Computed values

Q: What does r²SCAN give for an O atom (neighbours Ga at 1.94 Å (which has 5 O), Zn at 1.97 Å (4 O), Zn at 2.09 Å (4 O), In at 2.16 Å (5 O)) in low-density non-crystalline InGaZnO4 (mass density 5.24 g/cm³) (defect-free, quenched sample 1) (remark: not checked against measurements; a learned potential made the glass)?
A: The initial-state O 1s core-level binding energy shift relative to the O average in the defect-free film is 0.39 eV.